electron-impact dissociative attachment of CuClBr gas forming CuBr and Cl⁻ by r²SCAN-D4//ωB97X-D3(BJ) (remark: not checked against measurements; the double hybrid and the other functionals disagree) -> reaction threshold energy from thermochemistry at 0 K -0.35 eV
In-Ga-O in the amorphous phase (In:Ga at. ratio 1:1), O atom (neighbours Ga at 1.84 Å (which has 4 O), Ga at 1.85 Å (4 O), In at 2.12 Å (6 O)), melt-quench model no. 1, without defects, 1 eV smearing, energy calibration from the experimental ZnO peak position by r²SCAN with half a core hole (remark: such values missed their lab check; a learned potential made the glass) -> O K-edge absorption onset at a cross section of 0.25 Mb 532.24 eV, center of gravity of the O K-edge absorption from 528 to 548 eV 539.38 eV, O K-edge NEXAFS peak position (1st of 2) 536.8 eV, photon energy of O K-edge absorption peak 2 of 2 538.9 eV
CoCp(CO)2 adsorbed on Si(100)-(2×1), with one F on each dimer atom, coverage 0.85 per nm², reacted: 1 of its O on 1 Si, 1 of its C on 1 Si, inserted into a surface bond, and in the surface 1 Si-Si bond opened by ωB97M-V//r²SCAN+rVV10 (remark: not checked against measurements; other products may be lower) -> energy of reactive adsorption from the gas phase, negative for exothermic adsorption -0.51 eV
bare Cu(111), H2O adsorbed on a full inhibitor layer of acetylacetone (enol) (bound by Hacac → C5H7O2* + ½ H2; 2.7 per nm²), 1.48 nm² cell, gas at 10 Pa by transition-state theory on optB88-vdW//r²SCAN+rVV10 (remark: r2SCAN+rVV10 missed its lab check on layers' densities and losses; includes a rearrangement of the surface) -> log₁₀ of the equilibrium fractional surface coverage of the undissociated molecule at 250 °C, reactions excluded -6.2
TiN(111)/orthorhombic Hf0.5Zr0.5O2/TiN(111) stack with 5.6 additional O atoms per nm², Zr atom (bonded to 6 O at 2.10 to 2.41 Å and 1 C at 2.17 Å; bonded to the added C; 2.7 Å into the orthorhombic Hf0.5Zr0.5O2 from the electrode's outer plane that the polarization points away from) at C on O's site (1.4 Å outside the electrode's outer plane that the polarization points away from) in a stack by PBEsol ΔSCF on r²SCAN geometries (remark: atoms' shifts narrowly missed their lab check; one small model of the interface; the oxide has a head-to-head domain wall; a final state screened by an electron from the metal, up to 1 eV under the poorly screened one; the oxide's binding energies are probably too high) -> Zr 3d BE shift vs. ZrF4(g) (solid from EF, gas from E_vac) -9.52 eV
three-step thermal Rh ALD on Rh(111) (Rh(acac)(COD) → CH3CH2I → H2), doses: 10 Pa for 2 s then 100 Pa for 10 s then 100 Pa for 10 s, with 5 s purges, acac: acetylacetonate, cod: 1,5-cyclooctadiene by a mean-field microkinetic model on rev-vdW-DF2 (worse than guessing on published processes) (remark: this model missed its lab check; the model has no sink for the precursor's carbon, so any that stays limits growth; no sign that the precursor is stable; the precursor may go on decomposing, so the real window may end far lower; the film may be impure; by-products leave only because the model's crowding weakens their binding) -> high-temperature end of the ALD window for a scan from 50 to 400 °C 400 °C
In-Ga-O in the amorphous phase (In:Ga at. ratio 2:1), O atom (bonded to 3 In and 1 Ga at 1.96 to 2.42 Å), sample 2, generated by quenching, no defect introduced by LAK on r²SCAN geometries (remark: such values missed their lab check; a learned potential made the glass) -> ¹⁷O quadrupolar coupling constant C_Q 3.41 MHz
Al-terminated CsCl-type NiAl(100) with 7.6 F atoms per nm², deposited at random and annealed, sample-averaged (N = 2), 131 Å² surface area per cell by DFT (r2SCAN) -> average interfacial Al-F bond length (added atoms to substrate) 1.86 Å
Si2N2O (Cmc21), O on N's site, charge 0, spin 1/2, about C1 symmetry by DD-PBE0 on HSE06 geometries (remark: this charge is never the stable one) -> net unpaired spin on all nitrogen atoms combined 0.21 electrons, net unpaired spin on all oxygen atoms combined 0.13 electrons, net unpaired spin on all silicon atoms combined 0.66 electrons
α-cristobalite SiO2(101) with 4.9 single silanols per nm², etch step (*O)3SiF + HF(g) → (*O)2SiF2 + *OH (HF breaking the Si-O back bond), 1.63 nm² cell by RPBE//r²SCAN+rVV10 (remark: not checked against measurements) -> adsorption energy before reaction (negative if bound) -0.36 eV, reaction energy relative to the separated reactants 0.72 eV, product energy relative to the isolated reactants, at the most favourable site found -0.06 eV
SiGe:Al (F-43m, [Al] = 1.5×10²¹ cm⁻³, 6.25% of the Ge sublattice), periodically doped ordered alloy, neutral impurities, r2SCAN cell parameters from before doping, excluding SOC by DFT (r2SCAN) (remark: not checked against measurements) -> L-valley offset from the conduction band edge in the undoped material 0.421 eV, dopant-induced change in the L-valley offset from the conduction band edge 0.072 eV
low-density amorphous structure of InGaZnO4 at 5.24 grams per cubic centimetre, In atom (bonded to 6 O at 2.09 to 2.33 Å), sample 6, generated by quenching, no defect introduced by r²SCAN with semicore states (remark: such values missed their lab check, which had only other elements; a learned potential made the glass) -> quadrupole coupling constant C_Q of ¹¹⁵In -205 MHz
reaction Co(EtCp)2* → Co(cyclo[C(CHCH3)CHCHCHCH])(EtCp)* + H* on Al/Co-terminated CoAl(110) by RPBE//rev-vdW-DF2 -> ETS − E(gas-phase reactant) 0.89 eV
*RuCl4 + *AlCl2 → *AlCl3 + *RuCl3 on Al-terminated RuAl(100) by harmonic transition-state theory on optB88-vdW//rev-vdW-DF2 (remark: the same calculation in rev-vdW-DF2 missed its lab check on barriers; a bond is so stretched that an adsorbate may be little more than its pieces; the saddle is only one stage's, and another may be higher; DFT didn't follow the whole path) -> log10 of the reverse rate constant in s⁻¹ at 300 °C, per site at unit coverages 3.0
(Mg, Nb) co-doped layered hexagonal GaN with 8.33% Mg and 4.17% Nb on the cation sites, layers held flat, stress-free, Ga42Mg4Nb2N48 SQS supercell, one configuration by DFT-LDA (remark: the same calculation in HSE06 missed its lab check) -> theoretical VBM–CBM gap (counting any defect levels) 1.56 eV
copper dialuminide (I4/mcm, No. 140), unsupported Ø 0.43 nm nanowire with [100] axial orientation, made, 6 atoms/cell, cell formula Al4Cu2, 300 K, I ∥ wire axis by DFT (r2SCAN) (remark: not checked against measurements; partly reconstructed from the ideal cut) -> ballistic electrical conductance for a chemical potential shift of -0.2 eV 3.80 G₀, ballistic electrical conductance for a chemical potential shift of -0.1 eV 2.36 G₀, ballistic electrical conductance for a chemical potential shift of +0.1 eV 2.00 G₀, ballistic electrical conductance for a chemical potential shift of +0.2 eV 2.00 G₀
gaseous Zr(NMe2)(OH)3, name: (dimethylamido)trihydroxozirconium by PBE0-D3(BJ)//ωB97X-D3(BJ) (remark: not checked against measurements) -> IE_v 7.88 eV, ionization energy (adiabatic) 7.22 eV
the reaction CHC* → C2* + H* on Ru(10-11) by optB88-vdW//rev-vdW-DF2 (remark: not checked against measurements) -> reaction energy at infinite separation of the adsorbed species 0.47 eV
unsupported 3-cation-layer ZrO2 (-111) slab cleaved from the monoclinic P21/c phase, H2O coverage of 4 per 44 Å² on each side by HSE06 on r²SCAN+rVV10 geometries (remark: not checked against measurements; some molecules are loosely bound and turn easily; sensitive to the arrangement of H; the k-mesh can miss a band edge) -> surface ionization potential on the side where the vacuum level lies higher 7.33 eV, ionization energy (IE) on the side with the lower vacuum energy 6.41 eV, electron affinity (EA) at the higher-vacuum-level face 1.85 eV, χ (surface with lower E_vac) 0.93 eV, theoretical VBM–CBM gap (counting any surface states) 5.48 eV
one Cl atom replacing one O atom in amorphous In-Ga oxide (In:Ga atomic ratio 1:2), O site originally coordinated by two Ga (1.94, 1.97 Å) and one In (2.19 Å), Fermi level at the CBM, referenced to ½Cl2 and ½O2 by HISS (remark: a learned potential made the glass; not checked against measurements; one site in one model) -> formation energy in charge state +1 1.74 eV
the gas-phase dissociation GeH2(GeH3) → GeH(GeH3) + H by CCSD(T)//ωB97X-D3(BJ) (remark: not checked against measurements) -> energy required to break the bond at T = 0 K 2.50 eV
aqueous cleavage of the Si-N bond of SiF2-NH in the ring SiF2NH(SiH2NH)2 (a cluster model of silicon nitride) by F⁻, with 3 extra explicit water molecules and 1 M etchant, via an associative route by PBE0-D3(BJ)/SMD//B3LYP-D4 (remark: this method missed its lab check) -> ΔG(INT3, adduct) vs. separated reactants at 25 °C 11.9 kJ mol⁻¹, ΔG_TS4 relative to the sum of the isolated reactants (Si-N scission, T = 25 °C) 15.9 kJ mol⁻¹, G_rel of the product complex (25 °C, reference: infinitely separated reactants) -34.6 kJ mol⁻¹
transition state in the aqueous oxidation of the Ge-Ge bond of GeH2(GeH3)-GeH3 (a cluster model of germanium) by peracetic acid with HF, 3 further explicit waters, etchant at 1 mol/L, its parts already together, one-step oxidation; at this point: 2 Ge-O bonds form, Ge-Ge breaks, O-O breaks and H transfer by B3LYP-D4/C-PCM -> internuclear distance of the scissile Ge–Ge bond to the leaving group 2.578 Å, magnitude of the unstable-mode frequency 499 cm⁻¹, germanium–oxygen separation along the forming bond 2.401 Å, attack angle relative to the bond to the leaving group 60 degrees
tungsten (Im-3m, No. 229), hydrogen diffusing interstitially, highest saddle point along the three-dimensional migration path, H with 3 W in its first coordination shell by DFT (r2SCAN) -> QTAIM atomic charge q(H) -0.55 e, hydrogen atomic volume V from Bader partitioning 3.3 Å³